Simulation summary

electron-impact dissociative attachment of SnOBr2 gas forming SnBr2 and O⁻ by r2SCAN-D4//ωB97X-D3(BJ) (remark: not checked against measurements) -> minimum energy thermochemically required for the reaction at 0 K 1.06 eV
gas-phase dissociative ionization e⁻ + Htriaz → (CH3)2CHNN⁺ (as loosely held pieces) + NHiPr + 2 e⁻, parent molecule: 1,3-diisopropyltriazene by PBE0-D3(BJ)//ωB97X-D3(BJ) -> minimum energy thermochemically required for the reaction at 0 K 8.62 eV
the gas-phase dissociative electron attachment e⁻ + CoHCl → CoCl + H⁻ by r2SCAN-D4//ωB97X-D3(BJ) (remark: not checked against measurements) -> minimum energy thermochemically required for the reaction at 0 K 1.94 eV
process SiH2Cl2(g) + e⁻ → SiHCl2(g) + H⁺(g) + 2e⁻ by r2SCAN-D4//ωB97X-D3(BJ) (remark: not checked against measurements) -> minimum energy thermochemically required for the reaction at 0 K 17.28 eV
ion-pair production in the gas phase (e + ReO3(OH) → ReO2(OH)⁺ + O⁻ + e) by r2SCAN-D4//ωB97X-D3(BJ) (remark: not checked against measurements) -> minimum energy thermochemically required for the reaction at 0 K 14.09 eV
Cl-loss channel forming RhF⁻ in DEA to gaseous RhFCl by PBE0-D3(BJ)//ωB97X-D3(BJ) (remark: not checked against measurements; a ground state's spin is unsure) -> minimum energy thermochemically required for the reaction at 0 K 2.34 eV
process HfCl(NH2)3(g) + e⁻ → Hf(NH2)3(g) + Cl⁺(g) + 2e⁻ by ωB97M-V//ωB97X-D3(BJ) (remark: not checked against measurements) -> minimum energy thermochemically required for the reaction at 0 K 18.54 eV
F-loss channel forming SiCl2Br⁻ in DEA to gaseous SiFCl2Br by CCSD(T)//ωB97X-D3(BJ) (remark: not checked against measurements) -> minimum energy thermochemically required for the reaction at 0 K 3.60 eV
gas-phase dissociative electron attachment e⁻ + PH2(OiPr) → PH(OiPr)⁻ + H by PBE0-D3(BJ)//ωB97X-D3(BJ) (remark: not checked against measurements) -> minimum energy thermochemically required for the reaction at 0 K 2.39 eV
F-loss channel forming TiH⁻ in DEA to gaseous TiHF by PBE0-D3(BJ)//ωB97X-D3(BJ) (remark: not checked against measurements) -> minimum energy thermochemically required for the reaction at 0 K 5.60 eV
gas-phase dissociative electron attachment e⁻ + iPr → CH3CH⁻ + CH3, parent molecule: isopropyl radical by CCSD(T)//ωB97X-D3(BJ) (remark: not checked against measurements) -> minimum energy thermochemically required for the reaction at 0 K 3.80 eV
gas-phase ion-pair formation e⁻ + BMe2(O2CH) → BMe2⁺ + O2CH⁻ + e⁻ by B2GP-PLYP-D3(BJ)//ωB97X-D3(BJ) (remark: not checked against measurements) -> minimum energy thermochemically required for the reaction at 0 K 8.12 eV
the gas-phase dissociative ionization e⁻ + GeF3(NH2) → GeF2(NH2) + F⁺ + 2 e⁻ by B2GP-PLYP-D3(BJ)//ωB97X-D3(BJ) (remark: not checked against measurements) -> minimum energy thermochemically required for the reaction at 0 K 22.73 eV
the gas-phase dissociative electron attachment e⁻ + SeH(vinyl) → SeH⁻ + C2H3 by CCSD(T)//ωB97X-D3(BJ) (remark: not checked against measurements) -> minimum energy thermochemically required for the reaction at 0 K 0.95 eV
ion-pair production in the gas phase (e + CoCl2(C2H4) → CoCl(C2H4)⁺ + Cl⁻ + e) by CCSD(T)//ωB97X-D3(BJ) (remark: not checked against measurements) -> minimum energy thermochemically required for the reaction at 0 K 7.72 eV
electron-induced ion-pair dissociation of gaseous InCl3(PH3) into PH3⁺ and InCl3⁻ by CCSD(T)//ωB97X-D3(BJ) (remark: not checked against measurements) -> minimum energy thermochemically required for the reaction at 0 K 8.10 eV